Computed values

InGaZnO4 in a low-density amorphous state at 5.24 g/cm³, O atom (bonded to 2 Ga and 1 Zn at 1.81 to 2.12 Å), quenched sample no. 6, free of defects; LAK on r2SCAN geometries (remark: such values missed their lab check; a learned potential made the glass); nuclear quadrupole coupling constant C_Q of ¹⁷O 5.11 MHz